Calculated properties

We ran PBEsol (partly with r²SCAN force constants) + T-matrix and Boltzmann transport on Fe on Sn's site in rutile SnO2 [P42/mnm] (charge +1, 3 unpaired electrons, no free-carrier scattering, 1e20 defects/cm³, averaged over directions) (remark: the same calculation in r2SCAN missed its lab check on dopants that give free carriers; leaves out scattering by the defect's spin or reorientation; the change in the bonds probably reaches beyond the atoms calculated; sensitive to a small gap between the defect's levels) and found that its κ_lat at room temperature with the defects modeled as pure mass disorder is 35.0 W/(m K).
When nickel at the zinc position in wurtzite zinc oxide (charge +1, 3 unpaired electrons, no free-carrier scattering, 1e20 defects/cm³, averaged over directions) is calculated with r²SCAN + T-matrix and Boltzmann transport (remark: this method missed its lab check on dopants that give free carriers; leaves out scattering by the defect's spin or reorientation), the κ_lat at room temperature with the defects modeled as pure mass disorder is 47.9 W/(m K).
We ran HSE06 (partly with r²SCAN force constants) + T-matrix and Boltzmann transport on magnesium at the indium position in indium gallium zinc oxide (ZnInGaO₄) [R3m] (ordered model, charge +1, no free-carrier scattering, 1e20 defects/cm³, averaged over directions) (remark: the same calculation in r2SCAN missed its lab check on dopants that give free carriers; the defect's scattering is probably a little low; the real, disordered material conducts heat much less well) and found that its κ_lat at room temperature with boundary scattering (L = 20 nm) is 4.85 W/(m K), its κ_lat at room temperature with boundary scattering (L = 100 nm) is 7.96 W/(m K) and its κ_lat at room temperature with boundary scattering (L = 1000 nm) is 13.1 W/(m K).
We ran HSE06 (partly with r²SCAN force constants) + T-matrix and Boltzmann transport on Fe on Si's site in 4H-SiC [P63mc] (4H polytype, hexagonal (h) Si site, charge +1, 1 unpaired electron, no free-carrier scattering, 1e20 defects/cm³, averaged over directions) (remark: the same calculation in r2SCAN missed its lab check on dopants that give free carriers; the defect's scattering is probably a little low; leaves out scattering by the defect's spin or reorientation; from a small supercell, whose images affect the defect strongly) and found that its κ_lat at room temperature with boundary scattering (L = 20 nm) is 25.0 W/(m K), its κ_lat at room temperature with boundary scattering (L = 100 nm) is 53.3 W/(m K) and its κ_lat at room temperature with boundary scattering (L = 1000 nm) is 104 W/(m K).
We ran r²SCAN + T-matrix and Boltzmann transport on carbon at the silicon position in beta-silicon nitride (neutral, 1e20 defects/cm³, averaged over directions) (remark: this method missed its lab check; this method makes the pure crystal's conductivity far too high) and found that its κ_lat at room temperature with the defects modeled as pure mass disorder is 184 W/(m K) and its LTC at room temperature with the defect modelled solely by changes in interatomic force constants is 164 W/(m K).
We ran r²SCAN + T-matrix and Boltzmann transport on interstitial silicon in zinc-blende boron phosphide (charge +2, no free-carrier scattering, 1e20 defects/cm³) (remark: this method missed its lab check on dopants that give free carriers) and found that its κ_lat at room temperature with boundary scattering (L = 20 nm) is 25.4 W/(m K), its κ_lat at room temperature with boundary scattering (L = 100 nm) is 54.0 W/(m K) and its κ_lat at room temperature with boundary scattering (L = 1000 nm) is 100 W/(m K).
We ran r²SCAN + T-matrix and Boltzmann transport on potassium at the gallium position in zinc-blende gallium arsenide [F4̄3m] (charge -2, K relaxed off the site, no free-carrier scattering, 1e20 defects/cm³) (remark: this method missed its lab check on dopants that give free carriers; the defect's scattering is probably a little low; rough, as an atom is too loosely held to be harmonic) and found that its κ_lat at room temperature with boundary scattering (L = 20 nm) is 4.74 W/(m K), its κ_lat at room temperature with boundary scattering (L = 100 nm) is 7.86 W/(m K) and its κ_lat at room temperature with boundary scattering (L = 1000 nm) is 11.0 W/(m K).
We ran HSE06 (partly with r²SCAN force constants) + T-matrix and Boltzmann transport on interstitial chlorine in 2H-aluminum nitride (charge +1, no free-carrier scattering, 1e20 defects/cm³, averaged over directions) (remark: the same calculation in r2SCAN missed its lab check on dopants that give free carriers; the defect's scattering is probably a little low) and found that its lattice thermal conductivity κL at room temperature with the defect modeled as a massless force-constant perturbation is 147 W/(m K).
We ran HSE06 (partly with r²SCAN force constants) + T-matrix and Boltzmann transport on hydrogen at the phosphorus position in B3 aluminum phosphide (charge +2, H relaxed off the site, no free-carrier scattering) (remark: the same calculation in r2SCAN missed its lab check on dopants that give free carriers; the defect's scattering is probably a little low) and found that its lattice thermal conductivity at room temperature for a defect concentration of 1 × 10¹⁷ cm⁻³ is 105 W/(m K), its κ_lat(300 K) at a defect concentration of 1×10¹⁸ cm⁻³ is 102 W/(m K), its phonon thermal conductivity at room temperature and a defect density of 1 × 10¹⁹ cm⁻³ is 84.1 W/(m K), its lattice contribution to the thermal conductivity at room temperature with 1 × 10²⁰ defects per cm³ is 39.7 W/(m K) and its κ_lat(300 K) at a defect concentration of 1×10²¹ cm⁻³ is 13.1 W/(m K).
When Au on In's site in bixbyite In2O3 [Ia-3] (S6-symmetric In site, charge +2, no free-carrier scattering, 1e20 defects/cm³) is calculated with PBEsol (partly with r²SCAN force constants) + T-matrix and Boltzmann transport (remark: the same calculation in r2SCAN missed its lab check on dopants that give free carriers; the defect's scattering is probably a little low), the κ_lat at room temperature with boundary scattering (L = 20 nm) is 3.37 W/(m K), the κ_lat at room temperature with boundary scattering (L = 100 nm) is 5.55 W/(m K) and the κ_lat at room temperature with boundary scattering (L = 1000 nm) is 9.24 W/(m K).
When a substitutional platinum atom in diamond cubic silicon [Fd3̄m] (charge +1, 1 unpaired electron, no free-carrier scattering) is calculated with HSE06 (partly with r²SCAN force constants) + T-matrix and Boltzmann transport (remark: the same calculation in r2SCAN missed its lab check on dopants that give free carriers; leaves out scattering by the defect's spin or reorientation; rough, as its electronic state depends on the k-points), the lattice thermal conductivity at room temperature for a defect concentration of 1 × 10¹⁷ cm⁻³ is 168 W/(m K), the κ_lat(300 K) at a defect concentration of 1×10¹⁸ cm⁻³ is 147 W/(m K), the phonon thermal conductivity at room temperature and a defect density of 1 × 10¹⁹ cm⁻³ is 99.9 W/(m K) and the lattice contribution to the thermal conductivity at room temperature with 1 × 10²⁰ defects per cm³ is 41.0 W/(m K).
When interstitial iron in diamond (carbon) (charge -2, no free-carrier scattering, 1e20 defects/cm³) is calculated with PBEsol (partly with r²SCAN force constants) + T-matrix and Boltzmann transport (remark: the same calculation in r2SCAN missed its lab check on dopants that give free carriers; from a small supercell, whose images affect the defect strongly), the κ_lat at room temperature with boundary scattering (L = 20 nm) is 53.4 W/(m K), the κ_lat at room temperature with boundary scattering (L = 100 nm) is 113 W/(m K) and the κ_lat at room temperature with boundary scattering (L = 1000 nm) is 185 W/(m K).
When hydrogen at the oxygen position in β-gallium(III) oxide (threefold (two tetrahedral Ga neighbors) O site, charge +1, no free-carrier scattering, 1e20 defects/cm³, averaged over directions) is calculated with HSE06 (partly with r²SCAN force constants) + T-matrix and Boltzmann transport (remark: the same calculation in r2SCAN missed its lab check on dopants that give free carriers; the defect's scattering is probably a little low), the κ_lat at room temperature with boundary scattering (L = 20 nm) is 5.21 W/(m K), the κ_lat at room temperature with boundary scattering (L = 100 nm) is 8.21 W/(m K) and the κ_lat at room temperature with boundary scattering (L = 1000 nm) is 12.3 W/(m K).
We ran r²SCAN + T-matrix and Boltzmann transport on Hf on B's site in BN [F-43m] (charge +1, no free-carrier scattering, 1e20 defects/cm³) (remark: this method missed its lab check on dopants that give free carriers; the defect's scattering is probably a little low) and found that its κ_lat at room temperature with boundary scattering (L = 20 nm) is 54.6 W/(m K), its κ_lat at room temperature with boundary scattering (L = 100 nm) is 127 W/(m K) and its κ_lat at room temperature with boundary scattering (L = 1000 nm) is 199 W/(m K).
When carbon at the oxygen position in α-aluminum oxide (charge -1, 1 unpaired electron, no free-carrier scattering, averaged over directions) is calculated with PBEsol (partly with r²SCAN force constants) + T-matrix and Boltzmann transport (remark: the same calculation in r2SCAN missed its lab check on dopants that give free carriers; the defect's scattering is probably a little low; leaves out scattering by the defect's spin or reorientation), the lattice thermal conductivity at room temperature for a defect concentration of 1 × 10¹⁷ cm⁻³ is 36.5 W/(m K), the κ_lat(300 K) at a defect concentration of 1×10¹⁸ cm⁻³ is 36.4 W/(m K), the phonon thermal conductivity at room temperature and a defect density of 1 × 10¹⁹ cm⁻³ is 36.2 W/(m K), the lattice contribution to the thermal conductivity at room temperature with 1 × 10²⁰ defects per cm³ is 34.0 W/(m K) and the κ_lat(300 K) at a defect concentration of 1×10²¹ cm⁻³ is 25.1 W/(m K).
When magnesium at the aluminum position in aluminum antimonide (AlSb) [F4̄3m] (charge -1, no free-carrier scattering, 1e20 defects/cm³) is calculated with r²SCAN + T-matrix and Boltzmann transport (remark: this method missed its lab check on dopants that give free carriers), the κ_lat at room temperature with the defects modeled as pure mass disorder is 62.3 W/(m K).
When Hf on Si's site in zinc-blende GeSi [F-43m] (ordered model, neutral, 1e20 defects/cm³) is calculated with r²SCAN + T-matrix and Boltzmann transport (remark: this method missed its lab check; the real, disordered material conducts heat much less well), the κ_lat at room temperature with the defects modeled as pure mass disorder is 43.5 W/(m K) and the LTC at room temperature with the defect modelled solely by changes in interatomic force constants is 40.7 W/(m K).
We ran r²SCAN + T-matrix and Boltzmann transport on the O vacancy in baddeleyite (zirconium dioxide) (fourfold O site, charge +2, no free-carrier scattering, averaged over directions) (remark: this method missed its lab check on dopants that give free carriers; the defect's scattering is probably a little low; the host's anharmonic force constants fit less well than usual; a lower structure may have been missed; this charge state may not be the stable one) and found that its lattice thermal conductivity at room temperature for a defect concentration of 1 × 10¹⁷ cm⁻³ is 10.8 W/(m K), its κ_lat(300 K) at a defect concentration of 1×10¹⁸ cm⁻³ is 10.7 W/(m K), its phonon thermal conductivity at room temperature and a defect density of 1 × 10¹⁹ cm⁻³ is 10.5 W/(m K), its lattice contribution to the thermal conductivity at room temperature with 1 × 10²⁰ defects per cm³ is 8.99 W/(m K) and its κ_lat(300 K) at a defect concentration of 1×10²¹ cm⁻³ is 5.17 W/(m K).
We ran HSE06 (partly with r²SCAN force constants) + T-matrix and Boltzmann transport on carbon at the oxygen position in tetragonal germania (neutral, 1e20 defects/cm³, averaged over directions) (remark: the same calculation in r2SCAN missed its lab check; the change in the bonds probably reaches beyond the atoms calculated) and found that its κ_lat at room temperature with boundary scattering (L = 20 nm) is 14.0 W/(m K), its κ_lat at room temperature with boundary scattering (L = 100 nm) is 24.5 W/(m K) and its κ_lat at room temperature with boundary scattering (L = 1000 nm) is 36.9 W/(m K).
We ran HSE06 (partly with r²SCAN force constants) + T-matrix and Boltzmann transport on indium at the magnesium position in rock-salt magnesium oxide (charge +1, no free-carrier scattering, 1e20 defects/cm³) (remark: the same calculation in r2SCAN missed its lab check on dopants that give free carriers; the defect's scattering is probably a little low) and found that its LTC at room temperature with the defect modelled solely by changes in interatomic force constants is 50.5 W/(m K).
When interstitial zinc in diamond-cubic germanium [Fd3̄m] (neutral) is calculated with HSE06 (partly with r²SCAN force constants) + T-matrix and Boltzmann transport (remark: the same calculation in r2SCAN missed its lab check; from a small supercell, whose images affect the defect strongly), the lattice thermal conductivity at room temperature for a defect concentration of 1 × 10¹⁷ cm⁻³ is 66.4 W/(m K), the κ_lat(300 K) at a defect concentration of 1×10¹⁸ cm⁻³ is 65.5 W/(m K), the phonon thermal conductivity at room temperature and a defect density of 1 × 10¹⁹ cm⁻³ is 59.5 W/(m K), the lattice contribution to the thermal conductivity at room temperature with 1 × 10²⁰ defects per cm³ is 40.6 W/(m K) and the κ_lat(300 K) at a defect concentration of 1×10²¹ cm⁻³ is 17.9 W/(m K).
We ran r²SCAN + T-matrix and Boltzmann transport on titanium at the indium position in zinc-blende indium arsenide (charge +1, no free-carrier scattering) (remark: this method missed its lab check on dopants that give free carriers; the defect's scattering is probably a little low; the host's gap nearly or wholly closes in this functional) and found that its lattice thermal conductivity at room temperature for a defect concentration of 1 × 10¹⁷ cm⁻³ is 24.2 W/(m K), its κ_lat(300 K) at a defect concentration of 1×10¹⁸ cm⁻³ is 24.0 W/(m K), its phonon thermal conductivity at room temperature and a defect density of 1 × 10¹⁹ cm⁻³ is 22.6 W/(m K), its lattice contribution to the thermal conductivity at room temperature with 1 × 10²⁰ defects per cm³ is 15.9 W/(m K) and its κ_lat(300 K) at a defect concentration of 1×10²¹ cm⁻³ is 7.19 W/(m K).
We ran HSE06 (partly with r²SCAN force constants) + T-matrix and Boltzmann transport on interstitial nickel in zinc-blende indium phosphide (neutral, 1e20 defects/cm³) (remark: the same calculation in r2SCAN missed its lab check; rough, as an atom is too loosely held to be harmonic) and found that its κ_lat at room temperature with boundary scattering (L = 20 nm) is 3.56 W/(m K), its κ_lat at room temperature with boundary scattering (L = 100 nm) is 7.01 W/(m K) and its κ_lat at room temperature with boundary scattering (L = 1000 nm) is 12.2 W/(m K).
We ran HSE06 (partly with r²SCAN force constants) + T-matrix and Boltzmann transport on arsenic at the gallium position in zinc-blende gallium phosphide (charge +2, no free-carrier scattering, 1e20 defects/cm³) (remark: the same calculation in r2SCAN missed its lab check on dopants that give free carriers) and found that its κ_lat at room temperature with the defects modeled as pure mass disorder is 113 W/(m K).